DFT results

According to r2SCAN+rVV10, one HCl molecule on a substrate-free single-layer h-BN nanosheet with a triangular N-centered tetravacancy lined by 6 O atoms in place of the original rim atoms (remark: r2SCAN+rVV10 missed its lab check on the few such cases measured) has an ETS − E_sheet − E_gas for permeation of 1.59 eV, a physisorption energy (negative if bound) of -0.390 eV and a permeation barrier height E(TS) − E(physisorbed) of 1.98 eV.
According to RPBE-D3(0) on r2SCAN+rVV10 geometries, one H2O molecule on free-standing graphene with a divacancy whose 4 rim atoms are replaced by O (remark: r2SCAN+rVV10 missed its lab check on the few such cases measured; partly strain, at r2SCAN+rVV10's lattice constant) has an ETS − E_sheet − E_gas for permeation of 4.15 eV and a permeation barrier height E(TS) − E(physisorbed) of 4.37 eV.
According to RPBE-D3(0) on r2SCAN+rVV10 geometries, atomic neon (one atom) on a pristine freestanding monolayer h-BN nanosheet (remark: r2SCAN+rVV10 missed its lab check on the few such cases measured; bonds of the sheet break open; partly strain, at r2SCAN+rVV10's lattice constant) has an ETS − E_sheet − E_gas for permeation of 11.53 eV and a permeation barrier height E(TS) − E(physisorbed) of 11.56 eV.